Task: estimate the r²SCAN result for the rubidium indium oxide RbInO₂ (space group R3̄m) (element: In).
Answer: average screening-induced shift of the indium 3d5/2 level 1.72 eV